Computed values

C₂GdKO₆ (space group C2/c) by r2SCAN => average second-order on-site IFC of K atoms 38 N/m, average second-order on-site IFC of Gd atoms 224 N/m, average second-order on-site IFC of C atoms 897 N/m, average second-order on-site IFC of O atoms 389 N/m
Nd3NiGaS7 (space group P63) by r2SCAN => average second-order on-site IFC of Nd atoms 123 N/m, average second-order on-site IFC of Ni atoms 80 N/m, average second-order on-site IFC of Ga atoms 195 N/m, average second-order on-site IFC of S atoms 118 N/m
Ba2SrCaO4 (space group P2/m) by r2SCAN => average second-order on-site IFC of Ba atoms 101 N/m, average second-order on-site IFC of Sr atoms 119 N/m, average second-order on-site IFC of Ca atoms 90 N/m, average second-order on-site IFC of O atoms 74 N/m
BiSr₂ (space group I4/mmm) by r²SCAN+rVV10 => average second-order on-site IFC of Sr atoms 48 N/m, average second-order on-site IFC of Bi atoms 53 N/m
AlC₂Cr₃ (space group P6₃/mmc) by r2SCAN => average second-order on-site IFC of Cr atoms 223 N/m, average second-order on-site IFC of Al atoms 100 N/m, average second-order on-site IFC of C atoms 256 N/m
lead perrhenate (space group P31m) by r2SCAN => average second-order on-site IFC of Pb atoms 70 N/m, average second-order on-site IFC of Re atoms 1252 N/m, average second-order on-site IFC of O atoms 300 N/m
indium antimonate (space group Cmmm) by r2SCAN => average second-order on-site IFC of In atoms 293 N/m, average second-order on-site IFC of Sb atoms 538 N/m, average second-order on-site IFC of O atoms 235 N/m
Ba2AlGeP (space group P21/m) by r²SCAN+rVV10 => average second-order on-site IFC of Ba atoms 62 N/m, average second-order on-site IFC of Al atoms 125 N/m, average second-order on-site IFC of Ge atoms 76 N/m, average second-order on-site IFC of P atoms 113 N/m
titanium tetrafluoride (space group Pnma) by r²SCAN+rVV10 => average second-order on-site IFC of Ti atoms 518 N/m, average second-order on-site IFC of F atoms 156 N/m
N₃PZr (space group C2/c) by r2SCAN => average second-order on-site IFC of Zr atoms 301 N/m, average second-order on-site IFC of P atoms 691 N/m, average second-order on-site IFC of N atoms 360 N/m
zinc metaarsenite (space group P4₂/mbc) by r2SCAN => average second-order on-site IFC of Zn atoms 161 N/m, average second-order on-site IFC of As atoms 355 N/m, average second-order on-site IFC of O atoms 209 N/m
Hf₃NZn₃ (space group Fd3̄m) by r2SCAN => average second-order on-site IFC of Hf atoms 184 N/m, average second-order on-site IFC of Zn atoms 105 N/m, average second-order on-site IFC of N atoms 204 N/m